Relaxed structures from a DFT study of interstitial H near the interface of HfSiO4 on Si(001)

They can include metastable forms and reference structures, such as a clean host or a free molecule. Learned potentials proposed many of the starting structures, and made any amorphous part.

A periodic cell (H5Hf19O88Si123, charge -1), relaxed in r2SCAN:
235
Lattice="10.8885 0 0 0 10.8885 0 -1.2979 0.0441 32.6726" pbc="T T T"
O 9.255 1.44 0.128
O 1.218 3.947 0.052
O 3.599 6.826 0.056
Si 0.261 5.231 0.448
Si 4.834 5.783 0.421
Si 5.635 10.255 0.43
Si 8.114 2.51 0.624
Si 7.443 8.662 0.61
Si 10.358 0.358 0.682
Si 2.293 2.894 0.737
Si 2.557 7.934 0.713
Si 9.339 4.19 1.724
Si 6.491 1.247 1.755
Si 6.463 6.882 1.778
Si 3.852 9.54 1.838
Si 3.858 4.161 1.892
Si 9.2 9.578 1.873
Si 1.054 1.422 2.033
Si 1.115 6.735 2.05
Si 5.204 2.696 3.142
Si 7.9 5.5 3.079
Si 2.48 0.007 3.22
Si 10.571 8.183 3.214
Si 7.867 0.035 3.271
Si 10.593 2.855 3.281
Si 5.137 8.162 3.266
Si 2.519 5.439 3.375
Si 6.578 4.096 4.491
Si 3.82 1.394 4.569
Si 9.238 1.433 4.594
Si 9.204 6.826 4.558
Si 1.096 9.534 4.562
Si 6.512 9.541 4.613
Si 1.094 4.111 4.676
Si 3.838 6.839 4.687
Si 10.629 0.04 5.912
Si 7.892 2.777 5.949
Si 5.234 5.441 5.935
Si 5.159 0.032 5.955
Si 2.458 2.72 5.975
Si 10.59 5.498 5.954
Si 2.439 8.206 5.98
Si 7.877 8.177 5.959
Si 1.091 1.364 7.332
Si 6.532 1.401 7.297
Si 3.838 4.106 7.29
Si 9.255 4.123 7.33
Si 1.068 6.846 7.315
Si 6.548 6.807 7.346
Si 3.804 9.566 7.341
Si 9.267 9.558 7.276
Si 7.896 0.019 8.635
Si 2.461 5.478 8.632
Si 2.447 0.025 8.715
Si -0.269 2.747 8.68
Si 5.185 2.76 8.662
Si 7.912 5.465 8.721
Si -0.279 8.208 8.667
Si 5.169 8.182 8.69
Si 3.845 1.408 10.028
Si 9.228 1.374 10.018
Si 1.127 4.12 10.012
Si 3.786 6.82 10.045
Si 6.561 9.55 10.034
Si 6.52 4.104 10.064
Si 9.272 6.856 10.056
Si 1.081 9.529 10.056
Si 5.194 0.032 11.377
Si 7.858 2.704 11.409
Si 2.512 2.789 11.378
Si -0.218 5.493 11.373
Si 5.161 5.483 11.416
Si 2.451 8.186 11.433
Si 7.884 8.176 11.435
Si -0.309 10.893 11.37
Si 1.114 1.383 12.613
Si 9.258 4.121 12.643
Si 3.891 9.534 12.735
Si 6.505 1.346 12.838
Si 3.847 4.126 12.829
Si 1.117 6.809 12.829
Si 6.453 6.875 12.805
Si 9.238 9.554 12.796
Si -0.244 2.735 13.914
Si 2.473 0.045 13.962
Si 7.857 5.417 14.002
Si -0.294 8.175 14.148
Si 5.168 2.736 14.233
Si 2.487 5.456 14.222
Si 5.024 8.129 14.245
Si 7.842 10.84 14.215
Si 9.338 1.405 15.285
Si 1.038 4.01 15.381
Si 9.1 6.825 15.399
Si 1.214 9.553 15.361
Si 3.672 1.369 15.501
Si 6.645 4.066 15.536
Si 6.475 9.462 15.624
Si 3.576 6.431 16.105
Si -0.085 0.158 16.588
Si -0.502 5.296 16.552
Si 8.382 2.948 16.762
Si 5.733 5.829 16.776
Si 7.337 7.571 16.845
Si 2.731 8.489 16.84
Si 4.894 10.757 16.814
Si 2.003 2.44 16.866
H 2.863 5.555 17.139
O 9.37 4.192 17.234
O 0.913 1.25 17.386
O 3.854 9.607 17.54
H 10.032 10.285 17.603
O 0.264 6.208 17.663
O 5.336 0.805 18.102
O 8.201 2.049 18.09
H 5.67 5.392 18.198
O 1.955 8.354 18.305
O 2.352 2.984 18.357
O 7.647 7.587 18.471
Hf 0.538 7.186 19.291
O 3.119 0.647 19.611
Si 4.755 1.002 19.59
O -0.334 0.46 19.844
O 9.884 8.584 19.782
Hf 8.814 1.739 19.94
Hf 1.48 2.099 19.939
Hf 3.13 9.428 19.856
O 9.768 5.897 20
O 4.104 7.746 20.037
O -0.155 3.268 20.13
O 5.054 2.453 20.214
O 4.294 5.055 20.229
O 7.49 0.402 20.3
O 1.907 6.259 20.287
Hf 8.212 7.313 20.33
O 1.237 9.22 20.434
O 8.285 3.647 20.452
Si -0.259 9.855 20.528
O 5.174 10.553 20.473
Si 9.679 4.399 20.708
Si 3.477 6.385 20.692
Si 4.198 3.627 20.981
O 2.661 3.167 21.071
O 7.562 8.998 21.259
Si 6.592 10.377 21.427
O 7.013 6.241 21.64
O 1.354 0.958 21.891
O 9.306 1.689 22.114
O 3.156 9.776 22.062
O -0.695 9.934 22.083
O 9.935 4.742 22.284
O 3.588 6.603 22.275
O 9.263 7.374 22.344
O 4.863 3.897 22.477
O 6.887 0.573 22.649
O 5.712 9.254 22.604
Si 2.639 0.306 22.71
O 3.806 1.367 22.919
Si 7.985 1.68 23.117
Si 9.629 6.044 23.209
Hf 7.316 8.014 23.176
Hf -0.212 0.423 23.308
Hf 6.514 5.063 23.29
Hf 4.094 8.21 23.299
O 7.272 3.109 23.367
O 5.704 6.97 23.88
O 8.216 5.895 24.039
O 2.045 8.002 24.011
O 1.828 10.913 24.104
Hf 4.578 2.688 24.174
O 0.01 6.189 24.18
O 8.867 1.009 24.354
O 7.817 9.134 24.661
Si 1.312 6.825 24.872
O 5.665 1.303 25.01
O -0.258 10.037 24.953
O 5.603 4.4 25.16
O 2.416 5.673 25.2
O 3.945 9.212 25.159
O 3.013 3.125 25.309
Hf 1.718 9.441 25.708
Hf 8.836 10.326 25.781
Si 2.521 4.395 26.189
O 0.939 7.686 26.195
Si 5.892 1.101 26.573
Si 4.51 9.269 26.681
O 7.427 0.682 26.92
O -1.069 1.184 26.947
O 1.063 4.271 26.921
O 5.642 8.17 27.053
O 5.042 10.732 27.074
Hf 5.702 4.428 27.188
O 1.196 10.633 27.214
O 5.609 2.499 27.297
O 3.579 4.62 27.431
O 8.972 9.186 27.4
O 3.149 9.098 27.525
O 7.621 4.718 27.718
Si 0.197 0.779 27.812
O 1.121 2.018 28.39
O 5.185 6.146 28.631
Si 5.794 7.654 28.609
Hf 8.398 1.098 28.671
Hf 0.594 4.099 28.767
O 9.563 3.212 28.877
Si 8.468 8.896 28.897
Si 8.64 4.605 28.97
O -0.928 5.617 29.043
O 7.379 7.681 28.984
O 3.532 0.85 29.051
O -0.598 0.303 29.178
O 5.242 3.808 29.544
O 7.832 10.268 29.466
Si 2.304 1.699 29.568
O 1.615 5.72 29.627
O 4.904 8.568 29.581
Hf 3.678 5.048 29.685
Hf 3.345 9.78 29.653
O 7.169 2.081 29.778
O -1.091 8.511 29.813
O 2.403 3.313 29.881
O 1.614 8.776 29.918
O 7.717 4.561 30.314
Si 6.545 3.407 30.422
Hf 0.176 7.02 30.388
O 1.572 0.673 30.6
Hf 0.192 10.103 30.732
O 3.978 5.396 31.573
O 3.853 10.269 31.55
O -0.947 6.1 31.71
H 6.572 8.305 31.913
O 6.119 3.202 31.959
O 0.402 8.428 32.049
O -1.041 10.797 32.037
H 1.701 2.236 32.319

A periodic cell (H5Hf19O88Si123, charge -1), relaxed in r2SCAN:
235
Lattice="10.8885 0 0 0 10.8885 0 -1.2979 0.0441 32.6726" pbc="T T T"
O 9.255 1.431 0.146
O 1.217 3.941 0.073
O 3.595 6.816 0.072
Si 4.832 5.775 0.442
Si 0.26 5.225 0.469
Si 5.633 10.247 0.452
Si 8.114 2.502 0.642
Si 7.44 8.653 0.634
Si 10.358 0.348 0.697
Si 2.557 7.927 0.732
Si 2.291 2.887 0.759
Si 9.336 4.183 1.745
Si 6.49 1.241 1.777
Si 6.459 6.874 1.802
Si 3.857 4.153 1.914
Si 3.85 9.53 1.862
Si 9.199 9.571 1.893
Si 1.052 1.412 2.052
Si 1.113 6.729 2.072
Si 7.897 5.492 3.103
Si 5.202 2.689 3.166
Si 10.567 8.176 3.238
Si 2.477 10.887 3.244
Si 7.866 0.027 3.293
Si 10.592 2.845 3.301
Si 5.134 8.152 3.293
Si 2.518 5.431 3.397
Si 6.574 4.09 4.517
Si 3.817 1.387 4.593
Si 9.236 1.425 4.619
Si 9.2 6.82 4.583
Si 1.091 9.527 4.588
Si 6.511 9.533 4.636
Si 1.095 4.1 4.697
Si 3.834 6.829 4.714
Si 10.625 0.035 5.94
Si 5.157 0.026 5.976
Si 2.456 2.711 6.003
Si 7.891 2.771 5.971
Si 5.228 5.431 5.965
Si 10.591 5.488 5.97
Si 2.435 8.198 6.004
Si 7.873 8.171 5.987
Si 6.529 1.396 7.319
Si 3.832 4.095 7.325
Si 9.256 4.118 7.349
Si 1.063 6.835 7.335
Si 9.259 9.556 7.307
Si 1.087 1.359 7.364
Si 6.54 6.803 7.374
Si 3.8 9.562 7.362
Si 2.445 0.014 8.74
Si 7.889 0.023 8.664
Si -0.274 2.745 8.708
Si 5.188 2.749 8.69
Si 2.451 5.47 8.661
Si 7.914 5.459 8.735
Si -0.283 8.195 8.682
Si 5.16 8.183 8.716
Si 9.223 1.377 10.05
Si 1.119 4.115 10.046
Si 3.842 1.397 10.054
Si 6.546 4.087 10.079
Si 3.777 6.818 10.068
Si 9.266 6.85 10.073
Si 1.081 9.503 10.07
Si 6.552 9.552 10.06
Si 5.194 0.036 11.413
Si 2.511 2.78 11.387
Si -0.243 5.491 11.397
Si 5.175 5.473 11.401
Si 7.895 8.191 11.437
Si -0.306 10.877 11.366
Si 7.866 2.705 11.452
Si 2.424 8.159 11.462
Si 1.114 1.366 12.602
Si 9.251 4.138 12.703
Si 3.827 9.561 12.747
Si 3.866 4.118 12.809
Si 6.496 6.848 12.783
Si 9.231 9.566 12.812
Si 6.5 1.359 12.88
Si 1.06 6.809 12.869
Si -0.221 2.711 13.873
Si 2.441 0.066 13.996
Si 7.851 5.429 14.05
Si 5.173 8.258 14.139
Si 2.537 5.482 14.155
Si -0.329 8.197 14.191
Si 7.854 10.86 14.224
Si 5.159 2.754 14.253
Si 1.338 3.781 15.209
Si 9.339 1.448 15.286
H 0.194 5.021 15.45
Si 8.946 6.964 15.439
Si 1.161 9.597 15.407
Si 3.636 1.412 15.504
Si 3.861 6.888 15.542
Si 6.623 4.094 15.575
Si 6.498 9.51 15.696
Si -0.113 0.22 16.619
Si 10.199 5.5 16.606
Si 8.387 2.977 16.746
Si 5.606 5.876 16.709
Si 2.739 8.541 16.792
Si 4.88 10.818 16.796
Si 2.041 2.423 16.924
Si 7.224 7.597 16.899
O 9.466 4.172 17.177
O 0.899 1.29 17.443
O 3.832 9.662 17.537
O 0.348 6.156 17.647
H 9.983 10.347 17.617
O 5.34 0.838 18.101
O 8.22 2.096 18.088
H 5.203 5.495 18.086
O 2.084 8.19 18.265
O 2.392 3.01 18.393
O 7.582 7.583 18.515
Hf 0.579 7.178 19.283
O 3.133 0.653 19.625
Si 4.765 1.013 19.592
O -0.335 0.465 19.84
O 9.908 8.566 19.764
Hf 3.189 9.419 19.825
Hf 8.823 1.747 19.935
Hf 1.492 2.096 19.952
O 9.789 5.897 19.978
O -0.14 3.269 20.134
O 4.134 7.739 20.111
O 5.068 2.455 20.234
O 7.497 0.409 20.289
O 4.296 5.052 20.257
O 1.912 6.27 20.333
Hf 8.225 7.311 20.347
O 1.266 9.237 20.304
O 8.302 3.656 20.454
Si -0.236 9.852 20.493
O 5.189 10.546 20.456
Si 9.698 4.405 20.705
Si 3.486 6.377 20.743
Si 4.205 3.62 21.005
O 2.669 3.163 21.097
O 7.59 9.008 21.267
Si 6.607 10.379 21.422
O 7.029 6.241 21.652
O 1.367 0.954 21.885
O 3.154 9.763 22.04
O 9.322 1.668 22.105
O -0.625 9.901 22.059
O 9.954 4.753 22.277
O 3.591 6.569 22.326
O 9.276 7.375 22.35
O 4.878 3.887 22.496
O 6.898 0.578 22.643
O 5.723 9.255 22.597
Si 2.65 0.295 22.7
O 3.819 1.352 22.925
Si 8.004 1.676 23.114
Si 9.644 6.045 23.215
Hf 7.325 8.017 23.184
Hf -0.197 0.4 23.299
Hf 6.532 5.055 23.309
Hf 4.105 8.209 23.301
O 7.314 3.115 23.362
O 5.719 6.974 23.887
O 8.234 5.894 24.047
O 2.058 7.999 24.017
O 1.839 10.899 24.093
Hf 4.57 2.682 24.188
O 0.025 6.187 24.184
O 8.885 0.998 24.348
O 7.827 9.139 24.665
Si 1.326 6.823 24.879
O 5.68 1.312 25.013
O -0.246 10.027 24.95
O 5.615 4.391 25.168
O 2.425 5.669 25.214
O 3.961 9.206 25.16
O 3.009 3.12 25.325
Hf 1.733 9.438 25.713
Hf 8.852 10.326 25.789
Si 2.524 4.392 26.206
O 0.951 7.685 26.199
Si 5.904 1.099 26.576
Si 4.519 9.266 26.686
O 7.439 0.681 26.924
O 1.067 4.273 26.938
O -1.06 1.181 26.954
O 5.65 8.166 27.061
O 5.051 10.732 27.071
Hf 5.707 4.423 27.203
O 1.205 10.638 27.208
O 5.615 2.494 27.305
O 3.586 4.614 27.444
O 8.982 9.18 27.405
O 3.156 9.099 27.526
O 7.626 4.711 27.734
Si 0.206 0.776 27.819
O 1.129 2.014 28.402
O 5.191 6.142 28.643
Si 5.801 7.65 28.618
Hf 8.407 1.093 28.68
Hf 0.6 4.095 28.785
O 9.569 3.204 28.89
Si 8.478 8.889 28.903
Si 8.646 4.596 28.986
O 7.387 7.677 28.989
O 3.538 0.844 29.065
O -0.924 5.608 29.061
O -0.588 0.294 29.184
O 7.841 10.262 29.47
Si 2.31 1.694 29.582
O 5.249 3.804 29.555
O 1.62 5.716 29.644
O 4.912 8.566 29.587
Hf 3.684 5.044 29.704
Hf 3.353 9.775 29.672
O 7.173 2.073 29.784
O -1.084 8.504 29.823
O 2.41 3.308 29.895
O 1.62 8.775 29.931
O 7.723 4.551 30.329
Si 6.55 3.397 30.436
Hf 0.18 7.014 30.411
O 1.575 0.671 30.614
Hf 0.196 10.099 30.748
O 3.979 5.39 31.591
O 3.854 10.258 31.568
O -0.944 6.094 31.73
H 6.566 8.294 31.936
O 6.122 3.189 31.971
O -1.043 10.792 32.047
O 0.406 8.424 32.064
H 1.698 2.231 32.338

A periodic cell (H5Hf19O88Si123, charge +1), relaxed in r2SCAN:
235
Lattice="10.8885 0 0 0 10.8885 0 -1.2979 0.0441 32.6726" pbc="T T T"
O 1.242 3.966 0.05
O 3.62 6.847 0.049
O 9.271 1.47 0.123
Si 4.848 5.798 0.42
Si 5.654 10.276 0.442
Si 0.274 5.239 0.457
Si 8.122 2.532 0.623
Si 7.467 8.687 0.607
Si 10.37 0.389 0.688
Si 2.316 2.909 0.729
Si 2.573 7.946 0.715
Si 9.354 4.208 1.723
Si 6.513 1.266 1.762
Si 6.486 6.903 1.768
Si 3.869 9.556 1.84
Si 3.879 4.177 1.889
Si 9.222 9.604 1.874
Si 1.077 1.446 2.032
Si 1.136 6.748 2.054
Si 5.234 2.724 3.14
Si 7.927 5.53 3.074
Si 2.507 0.035 3.217
Si 10.601 8.213 3.21
Si 7.896 0.061 3.273
Si 10.619 2.882 3.278
Si 5.165 8.183 3.262
Si 2.548 5.46 3.375
Si 6.609 4.126 4.485
Si 3.853 1.423 4.562
Si 9.271 1.461 4.592
Si 9.234 6.858 4.551
Si 1.127 9.564 4.559
Si 6.542 9.565 4.607
Si 1.123 4.138 4.674
Si 3.869 6.862 4.684
Si -0.222 0.077 5.91
Si 5.197 0.065 5.944
Si 7.93 2.814 5.941
Si 5.27 5.47 5.931
Si 10.626 5.535 5.945
Si 2.497 2.752 5.966
Si 2.476 8.239 5.973
Si 7.913 8.211 5.953
Si 1.137 1.402 7.325
Si 6.574 1.434 7.284
Si 3.874 4.137 7.287
Si 9.296 4.161 7.32
Si 6.586 6.841 7.335
Si 1.105 6.882 7.307
Si 3.846 9.602 7.329
Si 9.304 9.595 7.269
Si 7.946 0.066 8.627
Si 5.23 2.79 8.65
Si 2.501 5.518 8.624
Si 2.496 0.062 8.705
Si -0.213 2.799 8.666
Si 7.954 5.506 8.708
Si 5.215 8.225 8.677
Si -0.233 8.253 8.657
Si 3.891 1.444 10.022
Si 9.299 1.421 9.996
Si 6.571 4.134 10.042
Si 1.169 4.176 10.016
Si 3.83 6.867 10.028
Si 9.316 6.902 10.038
Si 1.13 9.575 10.047
Si 6.607 9.595 10.018
Si -0.237 0.066 11.364
Si 5.255 0.081 11.373
Si 2.564 2.836 11.365
Si 7.94 2.753 11.376
Si 5.202 5.515 11.379
Si -0.179 5.563 11.375
Si 2.489 8.223 11.425
Si 7.957 8.248 11.413
Si 1.186 1.44 12.624
Si 9.312 4.177 12.637
Si 6.55 6.879 12.731
Si 3.9 9.61 12.721
Si 6.612 1.388 12.795
Si 3.906 4.162 12.808
Si 1.14 6.888 12.846
Si 9.32 9.618 12.786
Si -0.18 2.802 13.902
Si 2.531 0.122 14.016
Si 7.924 5.476 14.012
Si 5.23 8.272 14.127
Si 5.304 2.793 14.157
Si 2.553 5.529 14.189
Si -0.229 8.299 14.204
Si 7.942 10.902 14.205
Si 9.388 1.515 15.297
Si 3.968 1.342 15.427
Si 1.038 4.168 15.359
Si 9.126 6.933 15.401
Si 6.675 4.146 15.533
Si 1.236 9.723 15.483
Si 3.904 6.921 15.552
Si 6.641 9.468 15.652
Si -0.487 5.429 16.537
O 3.217 2.192 16.639
Si -0.066 0.365 16.716
Si 5.668 5.905 16.703
Si 8.426 3.069 16.75
Si 2.794 8.579 16.84
Si 5.057 10.711 16.822
Si 7.374 7.552 16.892
Si 1.793 2.793 17.087
O 9.419 4.304 17.229
O 3.965 9.62 17.527
O 0.781 1.562 17.615
O 0.341 6.285 17.64
H 10.03 10.469 17.691
O 5.528 0.716 18.108
O 8.298 2.163 18.08
H 5.303 5.519 18.09
O 2.102 8.286 18.305
H 2.029 3.419 18.441
O 7.629 7.557 18.523
Hf 0.586 7.209 19.317
O 2.712 0.486 19.504
Si 5.763 0.997 19.662
O 9.835 8.579 19.818
O -0.352 0.409 19.938
Hf 8.924 1.882 19.933
Hf 3.152 9.482 19.879
O 9.817 5.937 20.026
O 7.297 0.779 20.095
Hf 1.433 1.824 20.102
O 5.197 2.425 20.147
O -0.14 3.249 20.157
O 4.331 4.999 20.228
O 1.932 6.167 20.215
O 4.106 7.728 20.211
Hf 8.198 7.313 20.392
O 1.219 9.097 20.414
O 8.336 3.724 20.455
O 5.19 10.554 20.54
Si -0.254 9.786 20.587
Si 9.751 4.443 20.729
Si 3.478 6.311 20.716
O 2.749 3.031 20.895
Si 4.272 3.529 20.918
O 7.46 9.036 21.337
O 6.987 6.226 21.645
Si 6.319 10.163 21.73
O 1.322 0.937 21.994
O 9.255 1.586 22.078
O 3.103 9.719 22.099
O -0.65 9.848 22.146
O 9.964 4.751 22.314
O 3.462 6.405 22.323
O 9.212 7.354 22.4
O 4.851 3.785 22.456
O 6.836 0.535 22.591
Si 2.618 0.234 22.794
O 5.575 9.162 22.792
O 3.784 1.291 22.958
Si 7.96 1.616 23.099
O 7.313 3.072 23.306
Hf 6.464 4.962 23.286
Si 9.585 6.017 23.261
Hf 7.262 7.888 23.277
Hf 3.922 8.028 23.333
Hf -0.25 0.335 23.4
O 5.615 6.852 23.878
O 8.143 5.867 24.048
O 1.923 7.929 24.021
Hf 4.503 2.659 24.207
O 1.79 10.843 24.171
O 8.808 0.925 24.339
O -0.099 6.147 24.3
O 7.749 9.081 24.691
Si 1.239 6.76 24.937
O 5.704 1.325 24.967
O -0.314 9.964 25.006
O 5.573 4.333 25.131
O 2.371 5.621 25.193
O 3.864 9.048 25.178
O 2.94 3.072 25.333
Hf 1.693 9.37 25.802
Hf 8.78 10.264 25.841
Si 2.473 4.357 26.21
O 0.929 7.614 26.275
Si 5.867 1.077 26.538
Si 4.474 9.218 26.68
O 7.377 0.625 26.938
O 9.771 1.127 26.945
O 1.019 4.262 26.938
O 4.96 10.72 26.942
O 5.636 8.166 27.079
Hf 5.67 4.397 27.209
O 5.57 2.466 27.273
O 1.129 10.575 27.26
O 3.553 4.593 27.422
O 8.926 9.114 27.425
O 3.118 9.082 27.539
O 7.588 4.697 27.715
Si 0.148 0.755 27.832
O 1.095 1.993 28.37
O 5.143 6.13 28.625
Si 5.763 7.634 28.637
Hf 8.35 1.078 28.697
Hf 0.56 4.075 28.789
O 9.527 3.19 28.87
Si 8.431 8.859 28.937
O 3.528 0.827 29.013
Si 8.615 4.591 28.967
O -0.951 5.596 29.046
O 7.344 7.646 29.029
O -0.645 0.31 29.205
Si 2.298 1.674 29.533
O 5.227 3.798 29.517
O 7.795 10.242 29.476
O 1.593 5.694 29.638
O 4.867 8.554 29.593
Hf 3.646 5.033 29.697
Hf 3.32 9.781 29.695
O 7.126 2.065 29.791
O -1.114 8.5 29.836
O 2.387 3.284 29.861
O 1.595 8.751 29.929
O 7.692 4.552 30.308
Si 6.517 3.405 30.425
Hf 0.169 7.013 30.399
O 1.583 0.628 30.56
Hf 0.172 10.088 30.741
O 3.975 5.388 31.57
O 3.861 10.29 31.563
O -0.958 6.105 31.718
H 6.597 8.338 31.909
O 6.1 3.214 31.965
O -1.03 10.818 32.046
O 0.395 8.43 32.062
H 1.716 2.247 32.306

A periodic cell (H5Hf19O88Si123, net moment 1 μB), relaxed in r2SCAN:
235
Lattice="10.8885 0 0 0 10.8885 0 -1.2979 0.0441 32.6726" pbc="T T T"
O 9.271 1.456 0.136
O 1.241 3.959 0.067
O 3.617 6.836 0.065
Si 4.847 5.79 0.44
Si 5.65 10.264 0.448
Si 0.274 5.234 0.47
Si 8.125 2.521 0.636
Si 7.462 8.674 0.625
Si 10.37 0.373 0.699
Si 2.572 7.94 0.726
Si 2.314 2.904 0.752
Si 9.353 4.197 1.741
Si 6.51 1.256 1.773
Si 6.482 6.892 1.791
Si 3.877 4.17 1.912
Si 3.868 9.546 1.855
Si 9.218 9.592 1.891
Si 1.073 1.433 2.047
Si 1.133 6.744 2.068
Si 7.923 5.515 3.096
Si 2.503 0.021 3.236
Si 5.231 2.71 3.159
Si 10.595 8.199 3.231
Si 7.89 0.049 3.291
Si 10.615 2.866 3.297
Si 5.159 8.171 3.284
Si 2.542 5.452 3.394
Si 6.605 4.109 4.51
Si 3.849 1.407 4.583
Si 9.265 1.446 4.615
Si 9.231 6.841 4.574
Si 1.122 9.549 4.582
Si 6.537 9.552 4.629
Si 1.119 4.123 4.694
Si 3.864 6.849 4.709
Si -0.228 0.059 5.933
Si 5.191 0.049 5.968
Si 2.492 2.735 5.987
Si 7.924 2.796 5.966
Si 5.263 5.453 5.955
Si 10.62 5.516 5.97
Si 2.469 8.223 5.999
Si 7.908 8.193 5.975
Si 6.568 1.416 7.312
Si 3.867 4.117 7.313
Si 9.289 4.141 7.348
Si 1.1 6.862 7.334
Si 9.299 9.574 7.294
Si 1.134 1.383 7.35
Si 6.581 6.822 7.36
Si 3.841 9.584 7.356
Si 7.936 0.042 8.649
Si 2.496 5.498 8.649
Si 2.49 0.042 8.731
Si -0.218 2.776 8.69
Si 5.223 2.77 8.676
Si 7.948 5.487 8.733
Si -0.24 8.23 8.681
Si 5.21 8.203 8.699
Si 3.887 1.421 10.049
Si 9.291 1.394 10.015
Si 1.165 4.152 10.041
Si 6.601 9.569 10.045
Si 6.565 4.113 10.068
Si 3.827 6.846 10.053
Si 9.31 6.879 10.067
Si 1.125 9.549 10.07
Si -0.248 0.035 11.376
Si 5.255 0.056 11.393
Si 7.933 2.726 11.382
Si 2.554 2.809 11.38
Si -0.185 5.535 11.394
Si 5.199 5.499 11.402
Si 2.485 8.199 11.442
Si 7.948 8.22 11.434
Si 1.176 1.406 12.629
Si 9.298 4.146 12.652
Si 3.892 9.588 12.74
Si 6.623 1.361 12.813
Si 3.897 4.136 12.821
Si 6.547 6.861 12.763
Si 9.312 9.584 12.81
Si 1.137 6.861 12.862
Si -0.194 2.759 13.895
Si 2.51 0.105 14.013
Si 7.922 5.442 14.019
Si 5.231 8.261 14.133
Si 5.311 2.77 14.151
Si 2.546 5.503 14.197
Si -0.233 8.256 14.213
Si 7.942 10.878 14.228
Si 9.395 1.488 15.326
Si 1.028 4.112 15.344
Si 3.956 1.325 15.402
Si 9.136 6.879 15.419
Si 6.683 4.103 15.539
Si 3.912 6.897 15.547
Si 1.241 9.686 15.479
Si 6.636 9.448 15.675
Si -0.5 5.341 16.555
Si -0.037 0.327 16.722
O 3.257 2.181 16.659
Si 5.676 5.876 16.687
Si 8.393 3.001 16.781
Si 2.794 8.538 16.816
Si 5.039 10.711 16.814
Si 7.375 7.522 16.875
Si 1.809 2.754 17.062
O 9.411 4.22 17.266
O 3.922 9.626 17.552
O 0.864 1.487 17.675
O 0.366 6.158 17.67
H 10.06 10.431 17.696
O 5.409 0.788 18.1
O 8.204 2.078 18.096
H 5.304 5.497 18.076
O 2.11 8.207 18.284
H 2.024 3.395 18.427
O 7.647 7.529 18.503
Hf 0.572 7.18 19.279
O 3.103 0.706 19.519
Si 4.758 1.006 19.552
O 9.895 8.543 19.795
Hf 3.197 9.418 19.844
O -0.401 0.438 19.898
Hf 8.742 1.729 19.96
Hf 1.347 1.902 20.033
O 9.799 5.876 19.998
O 4.11 7.731 20.14
O 5.067 2.451 20.185
O -0.15 3.224 20.154
O 4.257 5.034 20.234
O 7.407 0.395 20.286
O 1.893 6.258 20.335
O 1.254 9.285 20.291
Hf 8.212 7.273 20.363
O 8.289 3.649 20.459
Si -0.267 9.815 20.539
O 5.11 10.538 20.455
Si 9.692 4.386 20.715
Si 3.462 6.358 20.753
O 2.642 3.1 20.893
Si 4.176 3.59 20.967
O 7.555 8.987 21.257
Si 6.547 10.344 21.427
O 6.988 6.218 21.643
O 1.327 0.941 21.882
O 3.113 9.764 22.05
O 9.263 1.633 22.115
O -0.637 9.867 22.104
O 9.938 4.721 22.291
O 3.563 6.53 22.337
O 9.238 7.344 22.355
O 4.807 3.858 22.47
O 6.846 0.539 22.648
O 5.675 9.224 22.575
Si 2.62 0.285 22.726
O 3.763 1.37 22.905
Si 7.944 1.643 23.125
Si 9.61 6.015 23.224
Hf 7.291 7.997 23.184
Hf 6.482 5.034 23.305
Hf 4.068 8.179 23.312
Hf -0.257 0.374 23.356
O 7.241 3.08 23.351
O 5.684 6.959 23.888
O 8.189 5.856 24.037
O 2.025 7.988 24.018
O 1.785 10.906 24.102
Hf 4.543 2.676 24.201
O -0.017 6.179 24.196
O 8.829 0.975 24.361
O 7.789 9.124 24.657
Si 1.292 6.809 24.883
O 5.63 1.279 25.012
O -0.294 10.01 24.972
O 3.941 9.198 25.148
O 5.573 4.378 25.151
O 2.395 5.657 25.201
O 2.974 3.109 25.32
Hf 1.716 9.415 25.744
Hf 8.8 10.298 25.818
Si 2.494 4.385 26.203
O 0.922 7.669 26.206
Si 5.868 1.084 26.579
Si 4.495 9.25 26.681
O 7.404 0.671 26.928
O 9.794 1.161 26.949
O 1.038 4.272 26.932
O 5.625 8.15 27.052
O 5.025 10.711 27.078
Hf 5.679 4.418 27.212
O 1.172 10.635 27.206
O 5.58 2.488 27.287
O 3.561 4.611 27.433
O 8.947 9.15 27.413
O 3.118 9.086 27.498
O 7.6 4.709 27.723
Si 0.176 0.775 27.819
O 1.103 2.014 28.391
O 5.163 6.136 28.637
Si 5.775 7.643 28.615
Hf 8.38 1.093 28.687
Hf 0.575 4.096 28.782
O 9.544 3.203 28.878
Si 8.45 8.88 28.921
O 3.52 0.849 29.04
Si 8.624 4.599 28.975
O 7.357 7.67 29.001
O -0.944 5.608 29.051
O -0.613 0.298 29.186
O 5.232 3.804 29.538
O 7.817 10.26 29.472
Si 2.292 1.696 29.565
O 1.602 5.715 29.639
O 4.88 8.567 29.569
Hf 3.659 5.044 29.709
Hf 3.336 9.792 29.685
O 7.146 2.076 29.78
O -1.105 8.505 29.831
O 2.389 3.308 29.882
O 1.609 8.78 29.921
O 7.702 4.558 30.316
Si 6.53 3.406 30.431
Hf 0.169 7.018 30.409
O 1.572 0.662 30.597
Hf 0.184 10.1 30.746
O 3.978 5.391 31.585
O 3.861 10.276 31.564
O -0.948 6.099 31.727
H 6.591 8.32 31.927
O 6.115 3.203 31.969
O -1.036 10.806 32.05
O 0.41 8.428 32.059
H 1.722 2.247 32.331
